First-principles data

We ran scalar-relativistic r2SCAN on an isolated pair of neutral N and Pb atoms (lowest electronic state found, positive if the Pb end is positive) and found that its dipole moment (1.8 Å apart) is 3.58 D and its dipole moment (2 Å apart) is 3.62 D.
When a pair of neutral Ne and As atoms in vacuum (lowest state identified, negative values mean the arsenic end is negative) is calculated with scalar-relativistic r2SCAN, the dipole moment (0.15 Å apart) is 0.02 D, the dipole moment (0.2 Å apart) is -0.37 D, the dipole moment (0.25 Å apart) is -4.59 D, the dipole moment (0.3 Å apart) is -3.54 D, the dipole moment (0.35 Å apart) is -2.14 D and the dipole moment (0.4 Å apart) is -0.45 D.
When gaseous CuCl(NH3) (name: amminechlorocopper) is calculated with ωB97M-V without VV10//ωB97X-D3(BJ), the dipole moment is 9.01 D.
When gaseous FeBr(CO)2 (name: bromodicarbonyliron) is calculated with ωB97M-V without VV10//ωB97X-D3(BJ) (remark: a ground state's spin is unsure), the dipole moment is 4.41 D.
When gaseous Co(mmp)3 (mmp: 1-methoxy-2-methyl-2-propoxo) is calculated with PBE0-D3(BJ) (remark: a ground state's spin is unsure), the dipole moment is 1.72 D, the HOMO energy is -6.41 eV, the calculated HOMO-LUMO gap is 4.13 eV, the zero-point energy is 1255.8 kJ/mol, the standard entropy at 298 K is 761 J/(mol K) and the harmonic wavenumber of the strongest infrared band is 1208 cm-1.
We ran PBE0-D3(BJ) on gaseous Cu(hfac)2(PH3) (hfac: hexafluoroacetylacetonato) and found that its dipole moment is 2.28 D, its HOMO energy is -7.91 eV, its calculated HOMO-LUMO gap is 4.71 eV, its zero-point energy is 422.0 kJ/mol, its standard entropy at 298 K is 816 J/(mol K) and its harmonic wavenumber of the strongest infrared band is 1239 cm-1.
We ran PBE0-D3(BJ) on gaseous NbI and found that its dipole moment is 4.11 D, its HOMO energy is -5.37 eV, its calculated HOMO-LUMO gap is 2.64 eV, its zero-point energy is 1.3 kJ/mol, its standard entropy at 298 K is 277 J/(mol K) and its harmonic wavenumber of the strongest infrared band is 223 cm-1.
We ran ωB97M-V without VV10//ωB97X-D3(BJ) on gaseous In(SiCl3)Cl2 (name: dichloro(trichlorosilyl)indium) and found that its dipole moment is 2.15 D.
We ran scalar-relativistic r2SCAN on a pair of neutral He and Br atoms in vacuum (lowest state identified, negative values mean the bromine end is negative) and found that its dipole moment (1.3 Å apart) is -1.79 D, its dipole moment (1.4 Å apart) is -1.51 D, its dipole moment (1.5 Å apart) is -1.28 D, its dipole moment (1.6 Å apart) is -1.09 D, its dipole moment (1.8 Å apart) is -0.77 D and its dipole moment (2 Å apart) is -0.52 D.
When gaseous Rh(CH3NC(CH3)NCH2)(CO)2 is calculated with ωB97X-D3(BJ), the dipole moment is 3.38 D.
When gaseous CuH(acac) (name: (acetylacetonato)hydridocopper) is calculated with ωB97M-V without VV10//ωB97X-D3(BJ), the dipole moment is 3.60 D.
We ran ωB97M-V without VV10//ωB97X-D3(BJ) on gaseous SiI (name: iodosilylidyne radical) and found that its dipole moment is 0.77 D.
When gaseous BCl2(OEt) (name: dichloro(ethoxy)borane) is calculated with ωB97M-V without VV10//ωB97X-D3(BJ), the dipole moment is 2.63 D.
When a pair of neutral Y and Cs atoms in vacuum (lowest state identified, negative values mean the cesium end is negative) is calculated with scalar-relativistic r2SCAN, the dipole moment (2.4 Å apart) is 3.81 D, the dipole moment (2.6 Å apart) is 4.94 D, the dipole moment (2.8 Å apart) is 5.68 D, the dipole moment (3 Å apart) is 6.15 D and the dipole moment (3.25 Å apart) is 6.64 D.
When gaseous Zr(MeCp)Et3 is calculated with PBE0-D3(BJ), the dipole moment is 0.24 D, the HOMO energy is -6.37 eV, the calculated HOMO-LUMO gap is 5.73 eV, the zero-point energy is 792.8 kJ/mol, the standard entropy at 298 K is 573 J/(mol K) and the harmonic wavenumber of the strongest infrared band is 3013 cm-1.
When gaseous AlMe2(OCH2CF3) (name: dimethyl(2,2,2-trifluoroethoxo)aluminium) is calculated with ωB97M-V without VV10//ωB97X-D3(BJ), the dipole moment is 2.02 D.